Simulation summary

When SrMgZnTeO6 (P-3) is calculated with r²SCAN, the magnetic moment per atom is 0.00 μB per atom. We ran phonons alone in r²SCAN, at 300 K on Sc4N3 (scandium nitride) (R-3m, rhombohedral) and found that its electron MFP at 300 K (r²SCAN, incl. SOC correction if any) is 12.0 nm and its phonon-limited electrical resistivity at 300 K (r2SCAN, including any spin-orbit correction) is 23.16 uOhm cm.